First-principles data

At the r²SCAN+rVV10 level, the reaction Ru(dmbd)(CO)3 → Ru(dmbd)(CO)2* + CO (Ru(dmbd)(CO)3 = tricarbonyl(2,3-dimethylbutadiene)ruthenium) on (0001) surface of β-Si3N4 bearing 6.0 chlorine atoms and 6.0 NH groups per square nanometer (1.50 nm² cell) shows a length of the new Ru-Cl bond in the product of 2.70 Å.